Crystal  Symmetry  Case  Functional  Result
AgAu3TeSe  Cm  -  r2SCAN+D3(BJ)  D_calc 9.881 g cm⁻³; average nearest-neighbour interatomic distance 2.563 Å; unit-cell parameter a 8.333 Å; lattice constant b 7.910 Å; unit cell dimension c 4.640 Å; β angle of the conventional unit cell 95.83 deg
Mg2ZnCo2O5  Imm2  -  r2SCAN  D_calc 4.384 g cm⁻³; average nearest-neighbour interatomic distance 1.965 Å; unit-cell parameter a 3.223 Å; lattice constant b 16.08 Å; unit cell dimension c 4.559 Å; mean distance between the cobalt site and the 4 closest atoms 1.979 Å
SbAsO4  I41md  -  PBEsol  D_calc 5.833 g cm⁻³; average nearest-neighbour interatomic distance 1.953 Å; unit-cell parameter a 6.723 Å; unit cell dimension c 6.569 Å; mean distance between the antimony site and the 6 closest atoms 2.012 Å
Sc3Co6Cd2In  C2/m  -  r2SCAN  D_calc 7.491 g cm⁻³; average nearest-neighbour interatomic distance 2.694 Å; unit-cell parameter a 8.902 Å; lattice constant b 6.180 Å; unit cell dimension c 6.975 Å; β angle of the conventional unit cell 106.9 deg
SbCrF6  R-3  -  r2SCAN  D_calc 4.141 g cm⁻³; average nearest-neighbour interatomic distance 1.950 Å; unit cell dimension c 14.39 Å; mean distance between the antimony site and the 6 closest atoms 2.202 Å
AgAuInBS4  I-4  -  HSE06  D_calc 5.783 g cm⁻³; average nearest-neighbour interatomic distance 2.159 Å; unit-cell parameter a 5.641 Å; unit cell dimension c 10.08 Å; average distance from Ag to its 4 nearest neighbors 2.615 Å; average distance from Au to its 4 nearest neighbors 2.501 Å
Ba2InPO6  Fm-3m  ε_biax = +1.5% in the (001) plane  HSE06  D_calc 6.893 g cm⁻³; average nearest-neighbour interatomic distance 2.003 Å; d_min(Ba–first shell) 2.799 Å; distance from barium to the furthest atom in its first coordination sphere 2.835 Å; strain along the (001) plane normal -1.260 %
ScZn3  P63/mmc  -  r2SCAN  D_calc 6.228 g cm⁻³; average nearest-neighbour interatomic distance 2.717 Å; unit-cell parameter a 5.858 Å; unit cell dimension c 4.326 Å; mean distance between the scandium site and the 12 closest atoms 2.868 Å
Mo2SnPbO8  P21  -  HSE06  D_calc 5.028 g cm⁻³; average nearest-neighbour interatomic distance 1.833 Å; unit-cell parameter a 7.527 Å; lattice constant b 7.516 Å; unit cell dimension c 7.543 Å; β angle of the conventional unit cell 91.23 deg
Li6OSI2  Fm-3m  -  HSE06  D_calc 3.369 g cm⁻³; average nearest-neighbour interatomic distance 2.242 Å; unit-cell parameter a 8.782 Å; mean distance between the Li site and its first-shell neighbors 1.967 Å
MnZnS2  P-4m2  -  r2SCAN+rVV10  D_calc 3.880 g cm⁻³; average nearest-neighbour interatomic distance 2.400 Å; unit-cell parameter a 4.107 Å; unit cell dimension c 4.679 Å; mean distance between the sulfur site and the 4 closest atoms 2.400 Å
AgInGa4Te2S2Se4  P2  -  HSE06  D_calc 5.029 g cm⁻³; average nearest-neighbour interatomic distance 2.449 Å; unit-cell parameter a 5.641 Å; lattice constant b 5.444 Å; unit cell dimension c 12.22 Å; β angle of the conventional unit cell 91.03 deg